DFT results

| Crystal | Symmetry | Case | Functional | Result |
|---|---|---|---|---|
| C | No. 12 | - | rev-vdW-DF2 | a-axis length 4.271 Å; unit-cell parameter b 2.466 Å; length of lattice vector c 6.931 Å |
| Heusler LiAg2In | - | Mg(Ag), 1 in 16 | PBE | a-axis length 6.653 Å; average distance from the impurity site to the 8 nearest atoms 2.958 Å; volume change per atom 0.728 % |
| TiSnS4 | No. 10 | - | PBE+D3(BJ) | a-axis length 5.576 Å; unit-cell parameter b 3.524 Å; length of lattice vector c 6.252 Å |
| TaWS4 | No. 164 | - | PBE+D3(BJ) | a-axis length 3.227 Å; length of lattice vector c 24.09 Å |